r²SCAN+U+rVV10 gives BiCuNi2O6 (Pc) a ΔEf of -1.00 eV per atom.
r²SCAN+rVV10 predicts that hexagonal TiScSbO6 (P6_322, hexagonal) has a ΔEf of -2.75 eV per atom.
r²SCAN+U+rVV10 gives triclinic ZrCr2NiO6 (P-1, triclinic) a ΔEf of -2.54 eV per atom.
r²SCAN+U predicts that rhombohedral BiMnO3 (bismuth manganese trioxide) (R3, rhombohedral) has a ΔEf of -1.68 eV per atom.
r²SCAN+rVV10 gives C3Sb4 (P-43m) a ΔEf of 0.99 eV per atom.
r²SCAN+U gives SrFeSi2O6 (P-1) a ΔEf of -2.87 eV per atom.
DFT-r2SCAN predicts that GeNb2O5 (P21/c) has a ΔEf of -2.40 eV per atom.
HSE06+D3 predicts that orthorhombic RhC2O5 (Pca2_1, orthorhombic) has a ΔEf of -1.08 eV per atom.
r²SCAN+rVV10 gives monoclinic SnZrMgO4 (P2_1/c, monoclinic) a ΔEf of -2.81 eV per atom.
DFT-r2SCAN gives trigonal W3Zr2B3 (P-3m1, trigonal) a ΔEf of -0.34 eV per atom.
r²SCAN+rVV10 gives tetragonal Cs2SbH (I4mm, tetragonal) a ΔEf of -0.46 eV per atom.
DFT-r2SCAN predicts that monoclinic ordered Sc0.75Ga0.25N (P2/m, monoclinic) has a ΔEf of -1.65 eV per atom.